Calculated properties

Crystal & Space group & experiment & Theory & Remark & Formation enthalpy [eV per atom] \\
\hline
SrMg2SnSi & I4mm & - & DFT-r2SCAN & - & -0.43 \\
manganese tetraboride & #58 & - & TPSS & doubtful: it includes the strain energy of another functional's geometry & -0.29 \\
Cu$_{2}$InSe$_{2}$S & #9 & - & DFT-PBEsol & - & -0.36 \\
La$_{2}$Pt$_{3}$AgSi$_{4}$ & #115 & - & PET-OMat-S (machine-learned potential) & - & -0.98 \\
Ag$_{6}$BiSbS$_{4}$Se$_{4}$ & #1 & - & DFT-r2SCAN & - & -0.13 \\
Al$_{2}$Si$_{2}$O$_{7}$ & #14 & Al2Si2O7 (metakaolinite): formation enthalpy = -3341 kJ/mol (298 K) & DFT-PBEsol & - & -2.92 \\
La$_{2}$Te$_{3}$MoO$_{12}$ & #62 & - & DFT-r2SCAN & - & -2.18 \\
MnAu$_{4}$Ag & #123 & - & DFT-r2SCAN & not the ground state & -0.16 \\
Co$_{3}$Cu & #59 & - & DFT-PBEsol & - & 0.11 \\
As4Se3O4 & Amm2 & - & SevenNet-l3i5 (machine-learned potential) & doubtful: it relaxed to a cell whose proportions differ from the given one's by over 8% & -0.48 \\
VW$_{2}$GeSi$_{5}$ & #107 & - & DFT-HSE06 & doubtful: it includes the strain energy of another functional's geometry & -0.34 \\
Ga$_{6}$Al$_{4}$P$_{8}$SbAs & #6 & - & DFT-r2SCAN & - & -0.54 \\
IrIn2BiO8 & Cmmm & - & mBEEF & not the ground state; doubtful: it includes the strain energy of another functional's geometry & -1.24 \\
Ta3Nb2Au & Cmmm & - & DFT-PBEsol & - & -0.07 \\
Na$_{5}$AuBr$_{4}$ & #12 & - & DFT-r2SCAN & - & -1.54 \\
CdSbAsO$_{5}$ & #2 & - & DFT (LDA) & doubtful: it includes the strain energy of another functional's geometry & -1.51 \\